Calculated properties

Calculations on a dilute Sc solute in Mo3N2 (R-3m) with r2SCAN yield an enthalpy of solution of Sc substituting for Mo of -2.70 eV, a solution energy of Sc on the Mo site at saturation of 0.59 eV and a relaxation volume of Sc on the Mo site of 2.2 Å3.